Computed values

InGaZnO4 (indium gallium zinc oxide) (space group P2/m), H–O complex (H(i)–O(i)), Ga and Zn ordered in rows, charge 0, spin 1/2, about C1 symmetry, nucleus: O with 1 Ga at 1.84 Å and 2 Zn at 1.95 to 2.02 Å, 2.33 Å from the atom with the most spin / DD-PBE0 on HSE06 geometries (remark: this charge is never the stable one) / Fermi contact hyperfine coupling a_iso of ¹⁷O -57.8 MHz / electron–nuclear dipolar coupling constant T for ¹⁷O (A∥ = A_iso + 2T) -31.9 MHz / oxygen-17 quadrupole coupling constant (QCC) 3.40 MHz / local spin population from Voronoi analysis 0.186 electrons
non-crystalline In-Zn oxide of metal composition In:Zn = 1:1, O atom (bonded to 4 In; 3.80 Å from the defect) at interstitial H (charge +1; as a hydroxyl; nearest metals Zn at 2.4 Å, In at 2.5 Å, Zn at 2.6 Å, In at 2.6 Å and In at 2.7 Å) / HSE06 on r2SCAN geometries (remark: such values missed their lab check; a learned potential made the glass) / ¹⁷O NMR quadrupolar coupling parameter C_Q 1.65 MHz
the gas-phase dissociation SnH2Br⁻ → SnHBr⁻ + H / ωB97M-V//ωB97X-D3(BJ) (remark: not checked against measurements) / 0 K dissociation energy 2.73 eV
bare Ge(100), with buckled dimers (p(2×2)), reaction Hf(NMe2)4 → Hf(NMe2)3* + NMe2* (dissociative adsorption), 1.28 nm² cell / HSE06-D3(BJ)//r2SCAN+rVV10 (remark: not checked against measurements) / binding energy before reaction (negative if bound) -2.97 eV / E(product) − E(separated reactants) -2.83 eV